According to PBEsol, cubic Ag$_{2}$NiSn (Fm-3m) (in the unit cell of Cu$_{2}$NiSn) has a magnetic moment of 0.00 Bohr magnetons per atom.

At the PBEsol level, NaCl-type CeS (in the unit cell of LaS) (remark: doubtful) shows a magnetic moment of 0.33 Bohr magnetons per atom.

According to LDA, hexagonal Fe$_{6}$GaSn (P-6m2) (FM state) has a magnetic moment of 1.60 Bohr magnetons per atom.

According to r2SCAN, CsNiAlF6 (Imma) has a magnetic moment of 0.00 Bohr magnetons per atom.

According to PBEsol, hexagonal In$_{2}$GaFeTe$_{6}$ (P-6m2) has a magnetic moment of 0.27 Bohr magnetons per atom.

At the PBE level, hexagonal MnBi (P6$_{3}$/mmc) shows a magnetic moment of 1.70 Bohr magnetons per atom. As measured, it has a saturation moment per atom of 1.98 μB (NiAs type, annealed above 200 C).

At the rSCAN level, bcc Ni shows a magnetic moment of 0.60 Bohr magnetons per atom. In the lab, Ni (bcc, Im-3m) shows a saturation moment per atom of 0.52 μB (film under 3.5 nm thick on GaAs(001)).

At the PBE level, cubic CrN (Fm-3m) (in the unit cell of NbN) shows a magnetic moment of 1.45 Bohr magnetons per atom.

At the PBE level, hexagonal TaReS$_{2}$Se$_{2}$ (P-6m2) shows a magnetic moment of 0.06 Bohr magnetons per atom.

At the PBEsol level, tetragonal Mn$_{2}$Fe$_{2}$CoNi$_{3}$ (P4mm) (+3% (001) biaxial strain) shows a magnetic moment of 1.16 Bohr magnetons per atom.

At the HSE06 level, a sheet of MnFeSSe (remark: doubtful) shows a magnetic moment of 0.25 Bohr magnetons per atom.

According to PBE, tetragonal NiPd$_{2}$Zn (P4/mmm) (remark: doubtful) has a magnetic moment of 0.08 Bohr magnetons per atom.

At the PBE level, monoclinic TiVO$_{4}$ (Cm) ([010] axis strained by +3%, remaining dimensions unchanged) shows a magnetic moment of 0.17 Bohr magnetons per atom.

At the r2SCAN level, tetragonal NaMnBi (P4/nmm) (-0.75% (110) biaxial strain) shows a magnetic moment of 0.00 Bohr magnetons per atom.

According to PBE+U, orthorhombic Gd$_{3}$Ru$_{8}$C$_{6}$ (Fmmm) has a magnetic moment of 1.25 Bohr magnetons per atom.

At the r2SCAN level, ThCr2Si2-type BaCo$_{2}$As$_{2}$ shows a magnetic moment of 0.25 Bohr magnetons per atom.

According to PBE, magnetite (Fe$_{3}$O$_{4}$) (Fd-3m) has a magnetic moment of 0.57 Bohr magnetons per atom. When Fe3O4 (Fd-3m) is measured, the saturation moment per atom is 0.6 μB (spinel).

At the PBEsol level, hexagonal Hf$_{6}$VSiC$_{4}$ (P-6m2) (in the unit cell of Ti$_{6}$VSiC$_{4}$) shows a magnetic moment of 0.06 Bohr magnetons per atom.

According to PBE+U, monoclinic EuB$_{2}$S$_{4}$ (P2$_{1}$/c) has a magnetic moment of 1.00 Bohr magnetons per atom.

At the PBE+U level, VNbO4 (Cmmm) (at 16 GPa) shows a magnetic moment of 0.30 Bohr magnetons per atom.

According to WC, monoclinic VCuI$_{2}$F (C2/m) (under an applied pressure of 6 GPa) has a magnetic moment of 0.00 Bohr magnetons per atom.

At the PBEsol level, orthorhombic ordered CoGe$_{0.5}$Si$_{0.5}$ (Pmn2$_{1}$) shows a magnetic moment of 0.14 Bohr magnetons per atom.

According to r2SCAN+rVV10, cubic LuYFe$_{4}$ (F-43m) has a magnetic moment of 1.21 Bohr magnetons per atom.

According to PBE, tetragonal Sr$_{2}$Ir$_{2}$O$_{5}$ (P4/mmm) has a magnetic moment of 0.16 Bohr magnetons per atom.

According to PBE, orthorhombic ScMn$_{2}$OsB$_{4}$ (Cmcm) has a magnetic moment of 0.00 Bohr magnetons per atom.

According to PW91, PbVO3 (P4mm) has a magnetic moment of 0.00 Bohr magnetons per atom.

At the PBE level, rhombohedral Bi$_{2}$RuFeO$_{6}$ (R3) ([0001] axis strained by +3%, remaining dimensions unchanged) shows a magnetic moment of 0.40 Bohr magnetons per atom.

According to PBE+U, a 2D sheet of NiCl$_{2}$ (under an in-plane biaxial strain of +2.4%) has a magnetic moment of 0.67 Bohr magnetons per atom.

According to PBE+D3(BJ), orthorhombic VAsCl (Amm2) (-2.4% uniaxial deformation along [001]) has a magnetic moment of 0.00 Bohr magnetons per atom.

At the PBEsol level, FeCo3 (Cmmm) shows a magnetic moment of 1.82 Bohr magnetons per atom.

At the LDA level, monoclinic TiV$_{3}$O$_{8}$ (P2/m) (under an applied pressure of 5 GPa) shows a magnetic moment of 0.23 Bohr magnetons per atom.

According to PBE0, tetragonal ordered NaMnAs$_{0.5}$Sb$_{0.5}$ (P4mm) has a magnetic moment of 0.00 Bohr magnetons per atom.